Compound, Symmetry, Case, Method, Remark, Result, experimental value
tetragonal Fe5Ir, P4/mmm, "(101) facet, 10.7 Å film", HISS, -, calculated band gap 0.0 eV, -
hexagonal Mg3Y3PdCuGa, P-6, "Cd_{Cu}, 25% Cd", r2SCAN+SOC, -, density of states within about 0.4 eV of the Fermi level 0.654 states/eV per atom, -
B20 PdAl, -, "Fe_{Al}, 1 in 16", HSEsol, -, density of states within about 0.4 eV of the Fermi level 0.232 states/eV per atom; spin polarisation near the Fermi level 10.11 %; net spin moment of the cell 4.116 μB; largest spin moment on one atom 3.743 μB, -
trigonal CoSb2O6, P-31m, "neutral Co_{Sb}, 27-atom cell, from the pure elements", GGA-PBEsol, not the ground state, formation energy 2.2 eV, -
orthorhombic Sc2Cu2Sn, Cmmm, -, GGA-PBEsol, -, volume 18 Å³ per atom, -
monoclinic La2S3, C2/m, -, HSE06, -, calculated smallest direct gap 2.992 eV, "La2S3 (γ, Th3P4-defect structure, I-43d): optical gap = 2.8 eV"
tetragonal Nb14MoRh, P4/mmm, "neutral V_{Nb} (site 1 of 5), 32-atom cell", r²SCAN, -, density of states within about 0.4 eV of the Fermi level 1.081 states/eV per atom, -
orthorhombic Y2SSe2, Cmcm, "neutral V_{S}, 30-atom cell", r²SCAN, -, mean outward shift of the defect site's first shell of neighbours 0.056 Å; largest shift of a host atom 0.089 Å, -